IGZO (P2/m), complex formed by the Ga vacancy and Si at the Ga position, Ga and Zn ordered in rows, charge -2, atom: Si with 4 O at 1.60 to 1.68 Å, part of the defect
functional: r²SCAN ΔSCF
remark: such values missed their lab check; the frozen core may make Si's shifts 10 to 20% too large
Si 2p core-level shift with respect to Si_Ga in the +1 charge state: -1.22 eV
initial-state component of the Si 2p XPS chemical shift, referenced to silicon substituting for gallium in the +1 charge state: -1.26 eV
final-state screening term in ΔE_B(Si 2p) relative to Si_Ga(q = +1): 0.04 eV